Calculations on Hf5Zn3 (P4/mmm) ((001) plane strained biaxially by -3%) with OFR2 (remark: doubtful: the k-mesh, or the interpolation on it, may be too coarse) yield a DOS within ~0.2 eV of EF of 0.620 states/eV per atom.
With GGA-PBEsol, we obtain for AsGa2In2N3 (P3m1) (-1.6% strain applied along the [0001] axis) a DOS within ~0.2 eV of EF of 0.091 states/eV per atom, a ΔE vs. the undeformed cell of 2.119 meV/atom and a uniaxial normal stress (compression negative) of -2.634 GPa.
With OFR2, we obtain for NbW8 (I4/mmm) ((001) plane strained biaxially by +1.5%) a DOS within ~0.2 eV of EF of 0.405 states/eV per atom.
With vdW-DF-cx, we obtain for AlGaNi3Zn2 (C2/m) ((010) plane strained biaxially by -0.8%) a DOS within ~0.2 eV of EF of 0.499 states/eV per atom.
Calculations on CoMoRu (P6_3/mmc) (+1.5% strain applied along the [1-100] axis) with r²SCAN yield a DOS within ~0.2 eV of EF of 0.597 states/eV per atom, a ΔE vs. the undeformed cell of 3.485 meV/atom and a uniaxial normal stress (compression negative) of 5.918 GPa.
Calculations on Au2CoSn (Fm-3m) with optB88-vdW+SOC (remark: not the ground state) yield a DOS within ~0.2 eV of EF of 1.000 states/eV per atom, a max. atomic spin moment ms of 1.379 μ_B and a maximum on-site orbital magnetic moment (absolute value) of 0.164 μ_B.
Calculations on Ag3As2Ce (P-3m1) (at the lattice parameters of CeAg3Sb2) with WC yield a DOS within ~0.2 eV of EF of 1.382 states/eV per atom, a spin polarization P close to the Fermi level of 92.67 % and a max. atomic spin moment ms of 0.904 μ_B.
Calculations on GaMg3Sn4 (Pmmm) ((001) plane strained biaxially by -1%) with LDA yield a DOS within ~0.2 eV of EF of 0.434 states/eV per atom.
Calculations on NbTi5 (Amm2) with r²SCAN yield a DOS within ~0.2 eV of EF of 1.184 states/eV per atom.
Calculations on CuRh8 (I4/mmm) with TM yield a DOS within ~0.2 eV of EF of 1.639 states/eV per atom.
Calculations on Al2LaO6Ti (P4/mmm) with SCAN yield a DOS within ~0.2 eV of EF of 0.128 states/eV per atom, a spin polarization P close to the Fermi level of 100 % and a max. atomic spin moment ms of 1.026 μ_B.
Calculations on Ti2CoPd3Ge3 (Amm2) with r²SCAN yield a DOS within ~0.2 eV of EF of 0.638 states/eV per atom, a spin polarization P close to the Fermi level of 10.77 % and a max. atomic spin moment ms of 1.580 μ_B.
Calculations on HfNi2Si2Ti (Amm2) (+3% (001) biaxial strain, out-of-plane dimension fixed) with optB86b-vdW (remark: doubtful: the average over energy may be far from the value at the Fermi level itself, and can even change the other way) yield a DOS within ~0.2 eV of EF of 0.601 states/eV per atom.
Calculations on Co4GePt4 (I4/mmm) with HSE yield a DOS within ~0.2 eV of EF of 0.352 states/eV per atom, a spin polarization P close to the Fermi level of -39.90 % and a max. atomic spin moment ms of 2.178 μ_B.
With HSE, we obtain for Ta4VTi5 (P4/mmm) a DOS within ~0.2 eV of EF of 1.532 states/eV per atom.
With PBEsol+SOC, we obtain for Ca2Co2O5 (P4/mmm) (remark: not the ground state; doubtful) a DOS within ~0.2 eV of EF of 0.879 states/eV per atom and a max. atomic spin moment ms of 1.227 μ_B.
Calculations on MnPtPd2 (P4/mmm) with HSE yield a DOS within ~0.2 eV of EF of 0.454 states/eV per atom, a spin polarization P close to the Fermi level of -40.82 % and a max. atomic spin moment ms of 4.337 μ_B.
Calculations on Au5Cu3 (I4mm) with HSE yield a DOS within ~0.2 eV of EF of 0.239 states/eV per atom.
With r²SCAN, we obtain for ordered W0.5Mo0.5Pd2 (P4/mmm) (shear strain of +3% between the [001] and [110] directions) a DOS within ~0.2 eV of EF of 0.718 states/eV per atom, a ΔE vs. the undeformed cell of 4.762 meV/atom and a τ of 3.380 GPa.
With GGA-PBEsol, we obtain for Ag2Co4MoTi (P-4m2) a DOS within ~0.2 eV of EF of 0.554 states/eV per atom.
Calculations on La5CSe4 (I4) with mBEEF yield a DOS within ~0.2 eV of EF of 0.526 states/eV per atom.
With LDA, we obtain for PSe5Zr4 (C2/m) (+2.4% (001) biaxial strain, out-of-plane dimension fixed) (remark: doubtful) a DOS within ~0.2 eV of EF of 0.387 states/eV per atom.
With LDA, we obtain for LaCoSb (I41md) a DOS within ~0.2 eV of EF of 1.038 states/eV per atom.
With r²SCAN, we obtain for CoNi3S4 (P-43m) a DOS within ~0.2 eV of EF of 0.585 states/eV per atom, a spin polarization P close to the Fermi level of 51.67 % and a max. atomic spin moment ms of 1.455 μ_B.
With rVV10, we obtain for Pd2Se3 (R-3m) (at the lattice parameters of Pd2Te3) a DOS within ~0.2 eV of EF of 0.725 states/eV per atom, an elastic stiffness coefficient c11 of 23.82 GPa, an elastic stiffness coefficient c12 of -2.52 GPa, an elastic stiffness coefficient c13 of -20.72 GPa, an elastic stiffness coefficient c33 of -19.64 GPa and an elastic stiffness coefficient c44 of 0.58 GPa.
Calculations on Ba2HgNPt (P4/mmm) with GGA-PBEsol yield a DOS within ~0.2 eV of EF of 0.669 states/eV per atom.
With LDA (VWN), we obtain for SmGd2AlN (P4/mmm) a DOS within ~0.2 eV of EF of 2.635 states/eV per atom, a spin polarization P close to the Fermi level of 76.79 % and a max. atomic spin moment ms of 7.025 μ_B.
Calculations on GaB4NP4 (R3m) with GGA-PBEsol yield a DOS within ~0.2 eV of EF of 0.167 states/eV per atom.
Calculations on CoIr4Zn (P4/mmm) with GGA-PBEsol yield a DOS within ~0.2 eV of EF of 0.976 states/eV per atom, a spin polarization P close to the Fermi level of 1.16 %, a max. atomic spin moment ms of 1.236 μ_B, an orbital magnetic moment μL of the most magnetic species of 0.082 μ_B, a VRH shear modulus G of 147.8 GPa and a VRH Young's modulus of 378.1 GPa.
With GGA-PBEsol, we obtain for B2C2Lu (P4/mbm) a DOS within ~0.2 eV of EF of 0.149 states/eV per atom.
With r²SCAN, we obtain for Ge2TiV5 (P-4m2) (under an applied pressure of 12 GPa) a DOS within ~0.2 eV of EF of 1.314 states/eV per atom.
With OFR2, we obtain for GaIn3N2Sb2 (Pm) a DOS within ~0.2 eV of EF of 0.278 states/eV per atom.